Cd2V2O7 (C2/m) | r2SCAN meta-GGA | single-crystal elastic constant C11: 141 GPa | single-crystal elastic constant C12: 73.0 GPa | single-crystal elastic constant C13: 84.8 GPa | single-crystal elastic constant C22: 115 GPa | single-crystal elastic constant C23: 88.0 GPa | single-crystal elastic constant C33: 140 GPa
zirconium iron germanide (Zr₃Fe₄Ge₂) (No. 189) | r2SCAN meta-GGA | ρλ along the worst axis: 36.1 ×10⁻¹⁶ Ω m²